* TaPb2CGe2 (I-4m2): HSE06 electronic density of states near the Fermi level (within about 0.2 eV) 0.381 states/eV per atom
* Mg4ZnS2Se3 (Imm2): r2SCAN reciprocal of the direction-averaged inverse hole effective mass 0.609 m0
* silver tetraiodozincate (I-4): GFN1-xTB (tight binding) c13 8.64 GPa, c33 16.91 GPa, c44 8.19 GPa, ν_VRH 0.264, longitudinal wave velocity of the polycrystalline aggregate 2.081 km s⁻¹, transverse wave speed cT in a polycrystalline solid 1.179 km s⁻¹
* BaInSnH (P3m1): PBE0+SOC mean atomic volume 26.6 A^3/atom